Relaxed structures from a DFT study of the reaction O-Y(MeCp)2* + H2O → O-Y(MeCp)(OH)* + MeCpH (co-reactant's ligand exchange; following O-H* + Y(MeCp)3 → O-Y(MeCp)2* + MeCpH; the grafted Y is bonded to one O and one OH of the surface) on hydroxylated bixbyite Y2O3(111), with 3.1 bridging OH per nm²

They can include metastable forms and reference structures, such as a clean host or a free molecule. Learned potentials proposed many of the starting structures, and made any amorphous part.

A slab (C12H27O79Y49), relaxed in r2SCAN+rVV10 with the first 49 atoms held:
167
Lattice="14.9658 0 0 -7.4829 12.9608 0 0 0 30" pbc="T T F"
H -1.825 3.313 6.002
H 5.525 9.718 6.001
H -3.696 12.884 6
H 0.259 6.599 6.153
H -1.896 9.438 6.152
H 1.63 9.884 6.155
O -1.912 3.443 6.949
O 5.454 9.578 6.948
O -3.539 12.895 6.947
O 0.044 6.606 7.089
O -1.782 9.615 7.089
O 1.737 9.692 7.09
O 3.625 6.319 7.573
O -3.821 6.657 7.573
O 0.195 12.936 7.573
O 10.947 0.073 7.771
O 9.253 3.142 7.771
O 2.075 3.438 7.77
O 5.58 3.372 7.772
O 7.615 6.438 7.772
O 9.425 9.44 7.77
Y -1.958 5.546 8.085
Y 3.656 8.487 8.086
Y -1.699 11.879 8.085
Y 3.739 2.058 8.239
Y 7.326 2.067 8.162
Y 11.31 2.204 8.24
Y 9.509 5.306 8.162
Y 5.612 5.577 8.163
Y 7.398 8.689 8.24
Y 1.765 5.472 8.427
Y -0.001 8.637 8.362
Y -3.624 8.691 8.426
Y 1.857 11.748 8.427
Y 0.221 2.395 8.503
Y -5.519 11.567 8.505
Y 5.295 11.95 8.504
O 1.839 0.818 8.775
O 13.335 1.179 8.775
O 7.274 10.954 8.776
O 5.481 0.798 9.087
O 11.531 4.343 9.086
O -0.263 4.528 9.118
O 5.435 7.81 9.087
O 3.69 10.464 9.118
O -3.429 10.92 9.118
O -1.657 7.545 9.301
O 1.773 7.75 9.302
O -0.12 10.617 9.302
O 7.566 2.31 10.313
O 5.679 5.23 10.315
O 9.163 5.377 10.302
O 11.032 1.924 10.485
O 3.637 2.452 10.492
O 7.777 8.588 10.47
O -4.051 8.612 10.624
O 1.989 12.143 10.647
O 0.239 2.154 10.741
O 2.045 5.154 10.66
O -5.734 11.68 10.725
O 5.499 12.08 10.732
Y 2.102 0.932 11.099
Y 13.099 1.34 11.127
Y 7.25 10.676 11.118
Y 5.614 1.345 11.189
Y 11.007 4.182 11.199
Y 5.845 7.427 11.177
Y 0.006 4.319 11.338
Y -3.738 10.792 11.309
Y 3.734 10.794 11.325
Y 7.477 4.314 11.36
Y 9.131 1.213 11.492
Y 3.961 4.446 11.54
Y 1.88 7.284 11.542
Y 9.334 7.289 11.456
Y -2.133 7.704 11.499
Y 0.229 10.931 11.541
O -0.238 6.514 11.869
O 1.976 9.495 11.94
O -1.748 9.914 11.89
O 4.031 0.011 11.985
O 12.96 3.462 12.023
O 5.492 9.463 12.001
O 11.3 6.201 12.145
O 7.185 0.059 12.192
O 3.956 6.714 12.166
O 5.762 3.236 12.412
O 9.272 3.39 12.391
O 7.383 6.328 12.378
O 1.654 1.055 13.332
O 13.177 0.856 13.362
O 7.604 11.008 13.351
O 9.458 7.842 13.543
O -4.034 10.639 13.501
O 3.761 11.149 13.521
O 9.527 0.833 13.594
O 0.318 4.2 13.598
O 3.399 4.341 13.701
O -1.896 7.831 13.809
O 1.652 7.381 13.95
O 0.195 10.634 13.851
Y -0.32 6.313 14.068
Y -1.977 10.021 14.138
Y 2.187 9.669 14.175
Y 5.65 9.904 14.202
Y -3.856 12.864 14.187
Y -1.716 3.118 14.272
Y -0.014 0.039 14.381
Y 3.777 6.512 14.405
Y -3.786 6.589 14.386
Y 0.084 12.903 14.426
Y 1.917 2.937 14.53
Y 9.359 3.054 14.545
Y 7.664 6.587 14.528
Y 9.168 9.736 14.536
Y 11.315 0.151 14.579
Y 5.453 3.328 14.56
O -2.134 5.201 14.735
O 7.348 2.189 14.932
O 9.39 5.268 14.916
O 5.768 5.5 14.938
O 4.042 8.627 14.852
O -1.943 12.135 14.873
O 3.849 1.917 15.073
O 11.35 2.316 15.106
O 7.281 8.682 15.076
O -5.65 11.926 15.493
O -0.071 2.015 15.58
O 5.717 11.896 15.586
O -3.931 8.71 15.677
O 2.023 11.939 15.687
H 0.633 5.707 16.349
H -5.502 12.019 16.438
H 5.776 11.703 16.525
H -3.811 8.718 16.63
H 1.949 11.806 16.636
H -2.378 4.323 16.694
O 3.225 5.894 16.699
H -0.81 6.737 16.668
O 2.082 3.545 16.825
H 2.778 5.007 16.849
H 2.863 2.984 16.948
H 4.096 5.832 17.107
C -0.039 6.103 17.126
H 2.781 0.483 17.379
H 7.815 12.195 17.514
C -1.793 4.221 17.596
Y 0.26 2.5 17.699
H 0.598 6.739 17.741
C -0.672 5.016 17.937
C 2.026 0.567 18.151
C -6.734 12.91 18.211
H 12.082 2.65 18.73
C 12.9 3.356 18.682
H 5.553 12.68 19.042
C -0.258 4.632 19.238
C 2.151 1.391 19.289
C 0.089 0.393 19.384
H 3.008 2.002 19.536
C -1.132 3.625 19.703
H 0.57 5.063 19.785
C 6.235 12.89 19.871
C 0.969 1.278 20.046
H 13.242 0.678 20.506
H 6.324 11.971 20.457
H -1.092 3.15 20.67
H 0.767 1.783 20.978

A slab (C12H27O79Y49), relaxed in r2SCAN+rVV10 with the first 49 atoms held:
167
Lattice="14.9658 0 0 -7.4829 12.9608 0 0 0 30" pbc="T T F"
H -1.825 3.313 6.002
H 5.525 9.718 6.001
H -3.696 12.884 6
H 0.259 6.599 6.153
H -1.896 9.438 6.152
H 1.63 9.884 6.155
O -1.912 3.443 6.949
O 5.454 9.578 6.948
O -3.539 12.895 6.947
O 0.044 6.606 7.089
O -1.782 9.615 7.089
O 1.737 9.692 7.09
O 3.625 6.319 7.573
O -3.821 6.657 7.573
O 0.195 12.936 7.573
O 10.947 0.073 7.771
O 9.253 3.142 7.771
O 2.075 3.438 7.77
O 5.58 3.372 7.772
O 7.615 6.438 7.772
O 9.425 9.44 7.77
Y -1.958 5.546 8.085
Y 3.656 8.487 8.086
Y -1.699 11.879 8.085
Y 3.739 2.058 8.239
Y 7.326 2.067 8.162
Y 11.31 2.204 8.24
Y 9.509 5.306 8.162
Y 5.612 5.577 8.163
Y 7.398 8.689 8.24
Y 1.765 5.472 8.427
Y -0.001 8.637 8.362
Y -3.624 8.691 8.426
Y 1.857 11.748 8.427
Y 0.221 2.395 8.503
Y -5.519 11.567 8.505
Y 5.295 11.95 8.504
O 1.839 0.818 8.775
O 13.335 1.179 8.775
O 7.274 10.954 8.776
O 5.481 0.798 9.087
O 11.531 4.343 9.086
O -0.263 4.528 9.118
O 5.435 7.81 9.087
O 3.69 10.464 9.118
O -3.429 10.92 9.118
O -1.657 7.545 9.301
O 1.773 7.75 9.302
O -0.12 10.617 9.302
O 7.562 2.311 10.312
O 5.679 5.229 10.315
O 9.165 5.382 10.305
O 11.032 1.924 10.485
O 3.637 2.451 10.492
O 7.785 8.587 10.473
O -4.046 8.605 10.629
O 1.989 12.141 10.645
O 0.236 2.158 10.74
O 2.05 5.153 10.66
O -5.735 11.679 10.727
O 5.5 12.08 10.734
Y 2.096 0.934 11.101
Y 13.1 1.343 11.127
Y 7.252 10.677 11.121
Y 5.613 1.341 11.189
Y 11.004 4.179 11.197
Y 5.866 7.431 11.168
Y 0.003 4.33 11.346
Y -3.738 10.785 11.309
Y 3.733 10.792 11.323
Y 7.476 4.314 11.358
Y 9.128 1.21 11.485
Y 3.961 4.434 11.531
Y 1.867 7.283 11.536
Y 9.345 7.287 11.47
Y -2.12 7.691 11.513
Y 0.226 10.928 11.539
O -0.231 6.516 11.875
O 1.975 9.5 11.929
O -1.749 9.907 11.898
O 4.027 0.008 11.981
O 12.954 3.467 12.031
O 5.495 9.458 12.007
O 7.179 0.054 12.187
O 11.306 6.19 12.165
O 3.98 6.715 12.156
O 5.757 3.238 12.412
O 9.266 3.387 12.384
O 7.387 6.326 12.385
O 1.648 1.068 13.332
O 13.181 0.855 13.359
O 7.606 11.003 13.356
O -4.04 10.638 13.503
O 3.759 11.135 13.522
O 9.517 0.822 13.581
O 0.308 4.192 13.599
O 9.464 7.835 13.563
O 3.388 4.363 13.705
O -1.886 7.819 13.825
O 1.705 7.378 13.876
O 0.196 10.627 13.856
Y -0.289 6.313 14.136
Y -1.98 10.014 14.141
Y 2.183 9.652 14.162
Y 5.651 9.904 14.209
Y -3.863 12.866 14.176
Y -1.715 3.13 14.272
Y 3.804 6.529 14.313
Y -0.011 0.041 14.375
Y -3.772 6.576 14.404
Y 0.08 12.899 14.425
Y 9.344 3.051 14.532
Y 7.664 6.585 14.535
Y 9.17 9.735 14.547
Y 11.309 0.144 14.562
Y 1.912 2.959 14.556
Y 5.45 3.327 14.562
O -2.115 5.195 14.821
O 7.338 2.186 14.925
O 9.385 5.261 14.915
O 5.744 5.508 14.927
O 4.041 8.618 14.872
O -1.95 12.135 14.864
O 3.836 1.931 15.041
O 11.334 2.312 15.062
O 7.28 8.68 15.08
O -5.663 11.933 15.512
O -0.057 2 15.597
O 5.717 11.901 15.582
O -3.923 8.716 15.686
O 2.02 11.968 15.693
O 0.51 6.373 16.447
H -5.479 12.072 16.444
H 5.791 11.712 16.521
H 0.997 5.501 16.593
H -3.8 8.736 16.639
H 1.956 11.832 16.642
O 1.669 4.045 16.695
H 2.889 0.842 16.971
H 11.98 2.817 17.016
H -1.746 5.124 17.077
H -0.16 6.372 17.137
H 2.496 4.095 17.183
Y 0.227 2.522 17.697
C 12.609 3.156 17.831
C 2.342 0.945 17.899
C -1.678 4.395 17.874
H -6.73 12.313 17.911
C 1.238 0.198 18.383
H 3.445 2.65 18.793
C 2.626 1.944 18.854
C 12.898 2.465 19.028
C -0.981 4.486 19.11
H 0.846 5.681 19.203
H 12.511 1.497 19.317
H -0.647 6.599 19.373
C 0.867 0.739 19.638
C -0.17 5.644 19.614
C -1.237 3.293 19.818
C 1.729 1.815 19.939
H 0.071 0.379 20.274
H -0.074 5.603 20.7
H -0.865 3.064 20.806
H 1.689 3.676 21.048
C 1.777 2.599 21.213
H 2.724 2.429 21.731
H 0.978 2.299 21.891

A slab (C12H27O79Y49), relaxed in r2SCAN+rVV10 with the first 49 atoms held:
167
Lattice="14.9658 0 0 -7.4829 12.9608 0 0 0 30" pbc="T T F"
H -1.825 3.313 6.002
H 5.525 9.718 6.001
H -3.696 12.884 6
H 0.259 6.599 6.153
H -1.896 9.438 6.152
H 1.63 9.884 6.155
O -1.912 3.443 6.949
O 5.454 9.578 6.948
O -3.539 12.895 6.947
O 0.044 6.606 7.089
O -1.782 9.615 7.089
O 1.737 9.692 7.09
O 3.625 6.319 7.573
O -3.821 6.657 7.573
O 0.195 12.936 7.573
O 10.947 0.073 7.771
O 9.253 3.142 7.771
O 2.075 3.438 7.77
O 5.58 3.372 7.772
O 7.615 6.438 7.772
O 9.425 9.44 7.77
Y -1.958 5.546 8.085
Y 3.656 8.487 8.086
Y -1.699 11.879 8.085
Y 3.739 2.058 8.239
Y 7.326 2.067 8.162
Y 11.31 2.204 8.24
Y 9.509 5.306 8.162
Y 5.612 5.577 8.163
Y 7.398 8.689 8.24
Y 1.765 5.472 8.427
Y -0.001 8.637 8.362
Y -3.624 8.691 8.426
Y 1.857 11.748 8.427
Y 0.221 2.395 8.503
Y -5.519 11.567 8.505
Y 5.295 11.95 8.504
O 1.839 0.818 8.775
O 13.335 1.179 8.775
O 7.274 10.954 8.776
O 5.481 0.798 9.087
O 11.531 4.343 9.086
O -0.263 4.528 9.118
O 5.435 7.81 9.087
O 3.69 10.464 9.118
O -3.429 10.92 9.118
O -1.657 7.545 9.301
O 1.773 7.75 9.302
O -0.12 10.617 9.302
O 7.566 2.31 10.313
O 5.677 5.233 10.317
O 9.164 5.379 10.302
O 11.03 1.922 10.483
O 3.636 2.454 10.494
O 7.776 8.593 10.474
O -4.048 8.61 10.623
O 1.989 12.139 10.648
O 0.237 2.153 10.736
O 2.052 5.16 10.658
O -5.739 11.678 10.728
O 5.498 12.075 10.734
Y 2.097 0.932 11.106
Y 13.1 1.339 11.126
Y 7.25 10.678 11.128
Y 5.612 1.343 11.19
Y 11.006 4.181 11.197
Y 5.855 7.43 11.175
Y 0.006 4.317 11.336
Y -3.74 10.789 11.307
Y 3.734 10.793 11.326
Y 7.479 4.314 11.361
Y 9.131 1.212 11.491
Y 3.964 4.44 11.532
Y 1.877 7.286 11.54
Y 9.339 7.29 11.459
Y -2.127 7.702 11.503
Y 0.223 10.932 11.539
O -0.23 6.517 11.875
O 1.973 9.496 11.939
O -1.75 9.913 11.892
O 4.029 0.006 11.975
O 12.958 3.46 12.012
O 5.49 9.457 12.023
O 11.302 6.201 12.146
O 7.183 0.057 12.191
O 3.962 6.731 12.174
O 5.763 3.236 12.407
O 9.272 3.388 12.39
O 7.393 6.331 12.373
O 1.643 1.052 13.333
O 13.177 0.852 13.361
O 7.594 11.01 13.369
O 9.461 7.846 13.55
O -4.043 10.633 13.497
O 3.761 11.135 13.526
O 9.529 0.826 13.591
O 0.319 4.195 13.568
O 3.4 4.366 13.7
O -1.882 7.824 13.811
O 0.193 10.631 13.852
O 1.666 7.387 13.963
Y -0.303 6.297 14.076
Y -1.988 10.016 14.142
Y 2.172 9.682 14.169
Y 5.652 9.909 14.221
Y -3.864 12.867 14.176
Y -1.713 3.118 14.26
Y -0.009 0.056 14.398
Y 3.797 6.472 14.373
Y -3.777 6.589 14.383
Y 0.08 12.902 14.426
Y 9.364 3.052 14.543
Y 7.672 6.586 14.525
Y 9.166 9.742 14.545
Y 11.318 0.151 14.576
Y 1.925 2.967 14.558
Y 5.467 3.318 14.559
O -2.126 5.199 14.727
O 7.356 2.184 14.93
O 9.398 5.266 14.909
O 5.768 5.503 14.878
O -1.946 12.131 14.862
O 3.857 1.921 15.002
O 4.022 8.652 14.982
O 11.351 2.314 15.099
O 7.275 8.678 15.073
O -5.647 11.932 15.512
O -0.081 2.049 15.572
O 5.715 11.899 15.592
O -3.91 8.721 15.67
O 2.02 11.928 15.683
H 3.599 7.8 16.373
H -5.47 12.062 16.448
H 5.781 11.715 16.534
O 1.75 3.981 16.618
H 0.461 6.012 16.611
H -3.792 8.73 16.624
H 1.951 11.809 16.634
H 12.428 4.341 16.707
H -1.165 6.791 16.65
O 3.32 6.918 16.782
H 2.396 7.015 17.032
H 2.795 0.848 17.124
H 2.522 4.335 17.066
C -0.382 6.318 17.254
C -1.962 4.264 17.617
H -7.023 12.411 17.578
Y 0.227 2.702 17.657
H 0.006 7.076 17.941
C 2.132 0.902 17.978
C -0.925 5.144 18.009
C 0.914 0.207 18.204
H 12.055 2.545 18.666
C 12.805 3.324 18.66
C 2.32 1.781 19.066
H 3.157 2.453 19.193
C -0.48 4.732 19.29
H 5.892 12.7 19.333
C 0.357 0.65 19.428
C -1.258 3.627 19.698
H 0.298 5.211 19.87
C 1.236 1.625 19.954
C 14.094 0.096 20.076
H -1.174 3.113 20.642
H 13.587 0.838 20.693
H 6.855 12.207 20.721
H 1.099 2.156 20.885

A slab (C12H27O79Y49), relaxed in r2SCAN+rVV10 with the first 49 atoms held:
167
Lattice="14.9658 0 0 -7.4829 12.9608 0 0 0 30" pbc="T T F"
H -1.825 3.313 6.002
H 5.525 9.718 6.001
H -3.696 12.884 6
H 0.259 6.599 6.153
H -1.896 9.438 6.152
H 1.63 9.884 6.155
O -1.912 3.443 6.949
O 5.454 9.578 6.948
O -3.539 12.895 6.947
O 0.044 6.606 7.089
O -1.782 9.615 7.089
O 1.737 9.692 7.09
O 3.625 6.319 7.573
O -3.821 6.657 7.573
O 0.195 12.936 7.573
O 10.947 0.073 7.771
O 9.253 3.142 7.771
O 2.075 3.438 7.77
O 5.58 3.372 7.772
O 7.615 6.438 7.772
O 9.425 9.44 7.77
Y -1.958 5.546 8.085
Y 3.656 8.487 8.086
Y -1.699 11.879 8.085
Y 3.739 2.058 8.239
Y 7.326 2.067 8.162
Y 11.31 2.204 8.24
Y 9.509 5.306 8.162
Y 5.612 5.577 8.163
Y 7.398 8.689 8.24
Y 1.765 5.472 8.427
Y -0.001 8.637 8.362
Y -3.624 8.691 8.426
Y 1.857 11.748 8.427
Y 0.221 2.395 8.503
Y -5.519 11.567 8.505
Y 5.295 11.95 8.504
O 1.839 0.818 8.775
O 13.335 1.179 8.775
O 7.274 10.954 8.776
O 5.481 0.798 9.087
O 11.531 4.343 9.086
O -0.263 4.528 9.118
O 5.435 7.81 9.087
O 3.69 10.464 9.118
O -3.429 10.92 9.118
O -1.657 7.545 9.301
O 1.773 7.75 9.302
O -0.12 10.617 9.302
O 7.566 2.31 10.313
O 5.679 5.23 10.316
O 9.163 5.377 10.302
O 11.032 1.924 10.485
O 3.637 2.453 10.492
O 7.777 8.588 10.47
O -4.05 8.613 10.624
O 1.989 12.143 10.647
O 0.239 2.154 10.74
O 2.045 5.154 10.66
O -5.734 11.68 10.725
O 5.499 12.08 10.732
Y 2.102 0.932 11.098
Y 13.099 1.34 11.126
Y 7.25 10.676 11.117
Y 5.614 1.346 11.189
Y 11.006 4.182 11.198
Y 5.845 7.427 11.177
Y 0.006 4.32 11.337
Y -3.738 10.793 11.308
Y 3.733 10.794 11.325
Y 7.476 4.315 11.361
Y 9.131 1.213 11.492
Y 3.961 4.446 11.54
Y 1.88 7.284 11.543
Y 9.334 7.289 11.455
Y -2.133 7.705 11.499
Y 0.229 10.931 11.541
O -0.239 6.514 11.869
O 1.976 9.495 11.94
O -1.748 9.915 11.89
O 4.031 0.012 11.986
O 12.96 3.461 12.022
O 5.492 9.463 12.001
O 11.3 6.201 12.145
O 7.184 0.059 12.193
O 3.956 6.714 12.167
O 5.762 3.236 12.413
O 9.272 3.39 12.392
O 7.385 6.329 12.377
O 1.653 1.056 13.332
O 13.177 0.856 13.361
O 7.604 11.008 13.35
O 9.459 7.842 13.543
O -4.034 10.64 13.5
O 3.76 11.148 13.521
O 9.527 0.833 13.593
O 0.318 4.2 13.598
O 3.398 4.34 13.702
O -1.896 7.831 13.808
O 1.652 7.381 13.948
O 0.196 10.634 13.853
Y -0.319 6.313 14.067
Y -1.978 10.021 14.139
Y 2.186 9.667 14.175
Y 5.65 9.903 14.201
Y -3.856 12.865 14.188
Y -1.717 3.118 14.269
Y -0.014 0.038 14.379
Y 3.779 6.511 14.407
Y -3.785 6.589 14.384
Y 0.084 12.903 14.427
Y 1.915 2.937 14.53
Y 9.358 3.055 14.545
Y 7.665 6.587 14.526
Y 9.168 9.736 14.534
Y 11.315 0.151 14.577
Y 5.453 3.328 14.561
O -2.134 5.201 14.734
O 7.347 2.19 14.933
O 9.391 5.269 14.916
O 5.77 5.5 14.93
O 4.042 8.627 14.856
O -1.943 12.135 14.873
O 3.846 1.918 15.077
O 11.35 2.317 15.105
O 7.281 8.683 15.076
O -5.65 11.926 15.492
O -0.073 2.015 15.579
O 5.717 11.896 15.584
O -3.926 8.715 15.674
O 2.025 11.942 15.691
H 0.613 5.728 16.372
H -5.501 12.017 16.437
H 5.778 11.7 16.523
H -3.807 8.725 16.628
H 1.955 11.812 16.64
H -2.396 4.309 16.687
O 3.18 5.911 16.691
H -0.857 6.726 16.667
O 2.073 3.553 16.828
H 2.751 5.016 16.845
H 2.857 2.996 16.949
C -0.08 6.11 17.138
H 4.014 5.904 17.173
H 2.773 0.489 17.377
H 7.811 12.195 17.503
C -1.815 4.208 17.591
Y 0.25 2.501 17.696
H 0.534 6.76 17.763
C -0.703 5.011 17.941
C 2.016 0.569 18.147
C -6.743 12.909 18.203
H 12.068 2.622 18.711
C 12.88 3.335 18.672
H 5.557 12.623 19.036
C -0.292 4.624 19.243
C 2.136 1.39 19.288
C 0.077 0.386 19.375
H 2.991 2.003 19.538
C -1.16 3.608 19.698
H 0.528 5.061 19.797
C 6.227 12.872 19.863
C 0.953 1.272 20.042
H 13.212 0.667 20.472
H 6.33 11.972 20.477
H -1.121 3.129 20.664
H 0.748 1.773 20.976

A slab (C12H25O78Y49), relaxed in r2SCAN+rVV10 with the first 49 atoms held:
164
Lattice="14.9658 0 0 -7.4829 12.9608 0 0 0 30" pbc="T T F"
H -1.825 3.313 6.002
H 5.525 9.718 6.001
H -3.696 12.884 6
H 0.259 6.599 6.153
H -1.896 9.438 6.152
H 1.63 9.884 6.155
O -1.912 3.443 6.949
O 5.454 9.578 6.948
O -3.539 12.895 6.947
O 0.044 6.606 7.089
O -1.782 9.615 7.089
O 1.737 9.692 7.09
O 3.625 6.319 7.573
O -3.821 6.657 7.573
O 0.195 12.936 7.573
O 10.947 0.073 7.771
O 9.253 3.142 7.771
O 2.075 3.438 7.77
O 5.58 3.372 7.772
O 7.615 6.438 7.772
O 9.425 9.44 7.77
Y -1.958 5.546 8.085
Y 3.656 8.487 8.086
Y -1.699 11.879 8.085
Y 3.739 2.058 8.239
Y 7.326 2.067 8.162
Y 11.31 2.204 8.24
Y 9.509 5.306 8.162
Y 5.612 5.577 8.163
Y 7.398 8.689 8.24
Y 1.765 5.472 8.427
Y -0.001 8.637 8.362
Y -3.624 8.691 8.426
Y 1.857 11.748 8.427
Y 0.221 2.395 8.503
Y -5.519 11.567 8.505
Y 5.295 11.95 8.504
O 1.839 0.818 8.775
O 13.335 1.179 8.775
O 7.274 10.954 8.776
O 5.481 0.798 9.087
O 11.531 4.343 9.086
O -0.263 4.528 9.118
O 5.435 7.81 9.087
O 3.69 10.464 9.118
O -3.429 10.92 9.118
O -1.657 7.545 9.301
O 1.773 7.75 9.302
O -0.12 10.617 9.302
O 7.566 2.309 10.313
O 5.677 5.234 10.316
O 9.162 5.38 10.302
O 11.03 1.922 10.483
O 3.637 2.453 10.493
O 7.778 8.589 10.472
O -4.049 8.61 10.624
O 1.99 12.138 10.649
O 0.238 2.154 10.737
O 2.05 5.161 10.658
O -5.736 11.679 10.726
O 5.498 12.077 10.733
Y 2.098 0.931 11.105
Y 13.099 1.339 11.126
Y 7.251 10.68 11.125
Y 5.614 1.343 11.19
Y 11.006 4.181 11.197
Y 5.86 7.433 11.171
Y 0.005 4.317 11.339
Y -3.738 10.79 11.308
Y 3.734 10.791 11.327
Y 7.479 4.314 11.36
Y 9.132 1.211 11.492
Y 3.963 4.436 11.53
Y 1.869 7.285 11.535
Y 9.338 7.29 11.461
Y -2.13 7.702 11.504
Y 0.227 10.929 11.544
O -0.231 6.519 11.877
O 1.976 9.49 11.946
O -1.748 9.912 11.892
O 4.03 0.007 11.977
O 12.958 3.461 12.011
O 5.495 9.461 12.009
O 11.298 6.202 12.146
O 7.184 0.057 12.191
O 3.963 6.728 12.168
O 5.763 3.239 12.407
O 9.272 3.389 12.39
O 7.383 6.327 12.383
O 1.648 1.054 13.333
O 13.177 0.853 13.359
O 7.603 11.013 13.361
O -4.038 10.634 13.499
O 3.761 11.143 13.524
O 9.527 0.828 13.592
O 0.317 4.197 13.578
O 9.455 7.844 13.55
O 3.402 4.366 13.693
O -1.889 7.825 13.812
O 0.196 10.631 13.852
O 1.667 7.367 13.972
Y -0.312 6.298 14.083
Y -1.982 10.018 14.142
Y 2.187 9.674 14.182
Y 5.654 9.909 14.211
Y -3.861 12.868 14.179
Y -1.717 3.117 14.261
Y 3.8 6.521 14.332
Y -0.008 0.055 14.392
Y -3.785 6.59 14.385
Y 0.081 12.902 14.427
Y 9.36 3.054 14.544
Y 7.661 6.59 14.534
Y 9.169 9.742 14.544
Y 11.318 0.152 14.577
Y 1.928 2.967 14.554
Y 5.46 3.328 14.558
O -2.136 5.197 14.72
O 7.35 2.19 14.928
O 9.387 5.269 14.914
O 5.742 5.515 14.928
O 4.041 8.62 14.868
O -1.944 12.133 14.864
O 3.859 1.925 15.013
O 11.348 2.315 15.1
O 7.28 8.684 15.077
O -5.645 11.934 15.508
O -0.085 2.045 15.569
O 5.717 11.9 15.59
O -3.918 8.716 15.674
O 2.026 11.927 15.685
H -5.471 12.055 16.446
H 5.788 11.715 16.531
H 0.511 5.974 16.602
H -1.119 6.759 16.626
H -3.797 8.722 16.627
H 1.956 11.806 16.636
O 1.82 3.907 16.66
H 12.442 4.334 16.692
H 2.649 3.982 17.14
H 2.793 0.801 17.174
C -0.34 6.283 17.232
C -1.949 4.252 17.601
H -7.041 12.377 17.557
Y 0.222 2.67 17.658
H 0.058 7.039 17.912
C 2.11 0.853 18.012
C -0.902 5.121 17.992
C 0.883 0.166 18.201
C 12.803 3.32 18.649
H 12.041 2.553 18.658
C 2.277 1.722 19.111
H 3.117 2.384 19.271
C -0.467 4.711 19.277
H 5.788 12.755 19.264
C 0.298 0.603 19.414
C -1.262 3.619 19.689
H 0.317 5.183 19.856
C 14.011 0.06 20.024
C 1.17 1.565 19.972
H -1.188 3.108 20.636
H 6.733 12.116 20.605
H 13.543 0.779 20.698
H 1.013 2.088 20.903

A slab (C6H19O79Y49), relaxed in r2SCAN+rVV10 with the first 49 atoms held:
153
Lattice="14.9658 0 0 -7.4829 12.9608 0 0 0 30" pbc="T T F"
H -1.825 3.313 6.002
H 5.525 9.718 6.001
H -3.696 12.884 6
H 0.259 6.599 6.153
H -1.896 9.438 6.152
H 1.63 9.884 6.155
O -1.912 3.443 6.949
O 5.454 9.578 6.948
O -3.539 12.895 6.947
O 0.044 6.606 7.089
O -1.782 9.615 7.089
O 1.737 9.692 7.09
O 3.625 6.319 7.573
O -3.821 6.657 7.573
O 0.195 12.936 7.573
O 10.947 0.073 7.771
O 9.253 3.142 7.771
O 2.075 3.438 7.77
O 5.58 3.372 7.772
O 7.615 6.438 7.772
O 9.425 9.44 7.77
Y -1.958 5.546 8.085
Y 3.656 8.487 8.086
Y -1.699 11.879 8.085
Y 3.739 2.058 8.239
Y 7.326 2.067 8.162
Y 11.31 2.204 8.24
Y 9.509 5.306 8.162
Y 5.612 5.577 8.163
Y 7.398 8.689 8.24
Y 1.765 5.472 8.427
Y -0.001 8.637 8.362
Y -3.624 8.691 8.426
Y 1.857 11.748 8.427
Y 0.221 2.395 8.503
Y -5.519 11.567 8.505
Y 5.295 11.95 8.504
O 1.839 0.818 8.775
O 13.335 1.179 8.775
O 7.274 10.954 8.776
O 5.481 0.798 9.087
O 11.531 4.343 9.086
O -0.263 4.528 9.118
O 5.435 7.81 9.087
O 3.69 10.464 9.118
O -3.429 10.92 9.118
O -1.657 7.545 9.301
O 1.773 7.75 9.302
O -0.12 10.617 9.302
O 7.561 2.311 10.313
O 5.695 5.237 10.315
O 9.171 5.397 10.313
O 11.017 1.917 10.476
O 3.636 2.447 10.494
O 7.798 8.588 10.492
O 2.067 5.164 10.645
O -4.045 8.585 10.641
O 1.984 12.135 10.647
O 0.241 2.163 10.737
O -5.732 11.675 10.727
O 5.503 12.077 10.724
Y 2.093 0.93 11.111
Y 13.101 1.334 11.081
Y 7.257 10.685 11.139
Y 5.605 1.337 11.193
Y 10.977 4.175 11.176
Y 5.877 7.437 11.175
Y 0.027 4.359 11.332
Y -3.739 10.781 11.318
Y 3.733 10.796 11.325
Y 7.472 4.314 11.362
Y 9.114 1.197 11.487
Y 3.97 4.438 11.525
Y 1.888 7.296 11.529
Y 9.354 7.283 11.515
Y -2.123 7.671 11.525
Y 0.216 10.912 11.545
O -0.209 6.558 11.846
O -2.011 3.486 11.926
O 1.978 9.508 11.931
O -1.761 9.881 11.917
O 4.022 0.001 11.992
O 5.502 9.467 12.014
O 7.166 0.036 12.184
O 11.317 6.14 12.24
O 3.995 6.72 12.162
O 5.765 3.236 12.408
O 9.257 3.379 12.388
O 7.406 6.331 12.403
O 13.135 0.846 13.315
O 1.628 1.047 13.339
O 7.599 11.042 13.389
O -4.065 10.632 13.515
O 3.757 11.141 13.523
O 9.485 0.807 13.587
O 0.319 4.263 13.557
O 9.513 7.814 13.63
O 3.406 4.364 13.677
O -1.919 7.764 13.841
O 1.725 7.402 13.881
O 0.178 10.603 13.861
Y 13.16 3.072 14.091
Y -0.231 6.365 14.152
Y 2.186 9.661 14.171
Y 5.652 9.919 14.217
Y -2.004 9.988 14.166
Y -3.888 12.868 14.197
Y 3.813 6.516 14.327
Y -0.052 0.119 14.416
Y 0.051 12.877 14.427
Y 1.903 2.977 14.544
Y 9.307 3.033 14.534
Y -3.747 6.549 14.48
Y 11.278 0.138 14.57
Y 5.429 3.324 14.562
Y 7.677 6.578 14.556
Y 9.163 9.75 14.578
O 7.309 2.163 14.929
O 9.411 5.243 14.95
O 5.76 5.507 14.918
O 4.046 8.62 14.879
O -1.973 12.103 14.871
O 3.827 1.922 15.018
O 11.304 2.32 15.026
O -1.938 5.053 15.129
O 7.282 8.677 15.069
O -0.214 2.242 15.424
O 5.689 11.927 15.587
O -5.708 11.994 15.583
O -3.899 8.731 15.702
O 2.004 11.943 15.688
O 0.192 6.32 16.382
H 5.763 11.764 16.532
H -5.548 12.168 16.515
O 1.794 4.007 16.595
H -3.735 8.742 16.65
H 1.938 11.803 16.636
Y -0.47 4.199 16.762
H 1.053 6.511 16.762
H 2.368 3.619 17.259
H 10.878 5.334 17.306
H 11.716 2.831 17.677
H -2.931 6.635 17.67
C 11.547 5.739 18.071
C 12.493 3.327 18.245
C -2.405 4.72 18.49
H 13.888 1.666 18.757
C -1.32 2.719 18.794
H 10.925 6.06 18.913
C -1.199 4.967 19.188
C -0.528 3.734 19.376
H -0.85 5.938 19.513
H 0.413 3.595 19.89
